Simulation summary

Formula, Case, Functional, Remark, Result
gas-phase DEA channel SiF2(OH)2 + e⁻ → SiF2(OH)⁻ + OH, -, B2GP-PLYP-D3(BJ)//ωB97X-D3(BJ), not checked against measurements, thermochemical threshold energy at 0 K 3.92 eV
wurtzite AlN with 8.33% Zn and 8.33% Si on the cation sublattice, "(0001) film, -1% biaxial strain, one Al40Zn4Si4N48 SQS, lowest-barrier unconstrained switching path found, 48 f.u.", DFT-LDA, not checked against measurements, switching barrier 95.2 meV per formula unit